DFT results

When the Ru(0001) surface reaction step Al(CH3)2(s) + RuCl2(CO)3(s) → Al(CH3)2Cl(s) + RuCl(CO)3(s), with (s) denoting an adsorbed surface species is calculated with harmonic transition-state theory on optB88-vdW//rev-vdW-DF2 (remark: the same calculation in rev-vdW-DF2 missed its lab check on barriers; only an estimate, as no saddle converged), the log10(k_f/s⁻¹) at 200 °C, per site at unit coverages is 9.1, the log10(k_f/s⁻¹) at 300 °C, per site at unit coverages is 9.4, the log10(k_f/s⁻¹) at 400 °C, per site at unit coverages is 9.7 and the log10 of the backward rate constant in site⁻¹ s⁻¹ at 300 °C and unit coverages is 8.6.
We ran harmonic transition-state theory on RPBE//rev-vdW-DF2 on Mo(OH)* → MoO* + H* on Mo(110) and found that its log10 of the rate constant of the forward reaction in s⁻¹ at 200 °C is 5.9, its log10 of the rate constant of the forward reaction in s⁻¹ at 300 °C is 7.1, its log10 of the rate constant of the forward reaction in s⁻¹ at 400 °C is 8.0 and its log10 of the backward rate constant in site⁻¹ s⁻¹ at 300 °C and unit coverages is -0.7.